Computed values

formula, functional, result
elementary step MoO2Cl2* + B* → MoO2Cl* + BCl* on Mo(110), rev-vdW-DF2, "r(Mo···Cl) of the scissile bond in the transition structure 3.42 angstrom; length of the forming Cl-B bond in the transition state 2.49 angstrom; absolute value of the transition-state imaginary frequency, frozen slab 68 cm-1; transition-state net Bader charge of the adsorbate -2.98 e; change in forward activation energy on including zero-point energy -0.02 eV"
reaction MoOCl4* + Si* → MoOCl3* + SiCl* on Si-terminated hexagonal MoSi2(10-11), rev-vdW-DF2, "r(Mo···Cl) of the scissile bond in the transition structure 3.66 angstrom; length of the forming Cl-Si bond in the transition state 2.68 angstrom; absolute value of the transition-state imaginary frequency, frozen slab 72 cm-1; transition-state net Bader charge of the adsorbate -2.22 e; change in forward activation energy on including zero-point energy -0.03 eV"
the reaction MoO(OH)Cl* → MoO(OH)* + Cl* on Mo/N-terminated β-Mo2N(001), rev-vdW-DF2, "r(Mo···Cl) of the scissile bond in the transition structure 3.25 angstrom; absolute value of the transition-state imaginary frequency, frozen slab 50 cm-1; transition-state net Bader charge of the adsorbate -1.18 e; change in forward activation energy on including zero-point energy -0.01 eV"